Simulation summary

Crystal; Space group; Case; Functional; Result
ZrTiAg; -; (100) film, about 9 Å thick, with Cu for the outermost Ag; LDA; "DOS within ~0.2 eV of EF 1.215 states/eV per atom; near-EF spin polarization 7.88 %; highest spin moment of any atom 0.836 Bohr magnetons"
Ti2AlN; P63/mmc; Se substituting for N, 1 in 8; PBEsol; DOS within ~0.4 eV of EF 0.470 states/eV per atom